First-principles data

crystal, symmetry, case, functional, remark, substitution energy [eV]
cubic magnesium oxide (MgO₂), #205, "point defect Pb_Mg, 1/16 substitution", DFT-HSE06, -, 5.53
cubic TiMnCoSn intermetallic, #216, "point defect Mo_Mn, 1/8 substitution", DFT-PBEsol, -, 1.02
orthorhombic In₂Ga₂P₃As, #38, "point defect Ti_In, 1/8 substitution", PET-OMat-S (machine-learned potential), -, -0.18
tetragonal yttrium zirconium germanide (YZrGe), #139, "point defect As_Ge, 1/10 substitution", MACE-MPA-0 (machine-learned potential), -, -0.93
monoclinic Sn₃GeSi₂, #8, "point defect Pb_Sn (site 2 of 6), 1/18 substitution", DFT (LDA), doubtful: it includes the strain energy of another functional's geometry, 0.44
HgZnSTe, P63mc, "As substituting for Te, 1 in 8", TM, doubtful: it includes the strain energy of another functional's geometry, 1.11
tetragonal MgY₃Ag₄ intermetallic, #123, "point defect Sr_Y (site 3 of 3), 1/12 substitution", DFT-r2SCAN, -, 0.52
InTe, Fm-3m, "S substituting for Te, 1 in 16", PET-OMat-S (machine-learned potential), -, 0.03
CrAl5, C2/c, "Mo substituting for Cr, 1 in 6", DFT-r2SCAN, doubtful: it includes the strain energy of another functional's geometry, -1.15
wolframite-type NiMoO₄, -, "point defect Lu_Mo, 1/8 substitution", DFT-PBEsol, not the ground state; doubtful: it includes the strain energy of another functional's geometry, -0.73
chalcopyrite CdSnP₂, #122, "point defect Bi_Cd, 1/8 substitution", DFT (LDA), doubtful: it includes the strain energy of another functional's geometry, 2.10
monoclinic ordered GaAs₀.₅Sb₀.₅, #8, "point defect Zn_Ga (site 4 of 8), 1/24 substitution", DFT-r2SCAN, -, 0.44
Li2Ti3O7, P21/m, "Nb substituting for Ti (site 3 of 3), 1 in 12", DFT-HSE06, doubtful: it includes the strain energy of another functional's geometry, 2.45
hexagonal scandium zinc oxide (Sc₃ZnO), #176, "point defect N_O, 1/6 substitution", SevenNet-l3i5 (machine-learned potential), -, 2.02
Hf2MoPtSi2, Pmc21, "Ge substituting for Si (site 1 of 2), 1 in 8", DFT-PBEsol, -, 0.52
triclinic BiSbSe₂Te, #2, "point defect I_Se (next to 2 Bi and 1 Sb), 1/12 substitution", MS-PBEl, doubtful: it includes the strain energy of another functional's geometry, 0.44